Calculated properties

r2SCAN meta-GGA predicts that Ag7Cu2 (space group C2/m) has a mean bond length at the Cu site for 11-fold coordination of 2.694 Å.
r2SCAN meta-GGA predicts that Co4Ag4CuRu3 (space group Cm) has a mean bond length at the Cu site for 11-fold coordination of 2.692 Å and a mean bond length at the Ru site for 11-fold coordination of 2.723 Å.